paraelectric LiNbO3 (space group R-3c) by r2SCAN => shear modulus 103 GPa, elastic modulus 253 GPa; vs expt.: LiNbO3 (R3c): Young's modulus = 170 GPa; LiNbO3 (trigonal, R3c): shear modulus = 66.86 GPa (single crystal, 298 K, Hill average of single-crystal constants, adiabatic, ultrasonic pulse)
cubic Sc3InO6 (space group Ia-3, #206), neutral missing oxygen atom, in the oxygen-rich limit by HSE06 => defect formation enthalpy ΔH_f 5.24 eV
monoclinic ScZrGe2 (space group P2/c, #13) by r2SCAN+rVV10 => magnetic moment 0.00 Bohr magnetons per atom
trigonal In19P14Te7 (space group P31m, #157) by r2SCAN+rVV10 => shear modulus 19 GPa, elastic modulus 50 GPa
trigonal Sr9Sn3O2 (space group P-3m1, #164) by HSE06 => calculated E_gap 0.34 eV
triclinic CdZn2Be2S5 (space group P1, #1), phosphorus atom occupying a sulfur lattice site by the study of a defect (r2SCAN+rVV10, along one configuration coordinate) => Huang–Rhys parameter S of the defect center 10.0, room-temperature linewidth of the acceptor emission band 0.36 eV
hexagonal YFeO3 (space group P6_3cm, #185) by r2SCAN+U => heat of formation -2.85 eV per atom
orthorhombic NbPt2 (space group Immm, #71) by r2SCAN => heat of formation -0.77 eV per atom